Calculated properties

formula & case & method & remark & isotropic ²⁷Al HFCC [MHz] & ²⁷Al anisotropic hyperfine constant b (A∥ = a + 2b) [MHz] \\
\hline
corundum (Al2O3) & interstitial tantalum atom, charge -1, spin 1, about C1 symmetry, nucleus: Al with 4 O at 1.81 to 1.91 Å, 2.34 Å from the atom with the most spin & PBEsol on HSE06 geometries & this charge is never the stable one; the ground state is unsure; the isotropic part lacks core polarization & -24.9 & -1.05 \\